GaN4Sc2Y in I4/mmm, #139
functional: revPBE
calculated band gap: 0.60 eV

Ag2S in Fm-3m, #225
functional: DFT-r2SCAN
energy of formation: -0.07 eV/atom
observed: Ag2S (α orthorhombic, P21/c): formation enthalpy -32.59 kJ/mol, or -0.1126 eV/atom (298.15 K)

MoS4Zr in Cm, #8, on the lattice of TiMoS4
functional: optB88-vdW
density of states within about 0.2 eV of the Fermi level: 0.544 states/eV per atom

CrCs3LiO4 in C2/c, #15
functional: PBE+U
net moment: 0.22 μB/atom

AsBiNa6 in P-6m2, #187
functional: DFT-PBEsol
energy of formation: -0.38 eV/atom

Cu2NiRu in P4/mmm, #123, at 6 GPa
functional: MACE-MPA-0 (machine-learned potential)
volume: 11.8 Å³/atom

AuLiO in Fddd, #70, -1.5% uniaxial strain along [100]
functional: MACE-MPA-0 (machine-learned potential)
energy relative to the unstrained cell: 0.817 meV/atom
uniaxial stress, positive in tension: -1.314 GPa

ordered W0.5Mo1.5Ta0.5Nb0.5 in Cmm2, #35
functional: DFT (LDA)
density of states within about 0.2 eV of the Fermi level: 0.511 states/eV per atom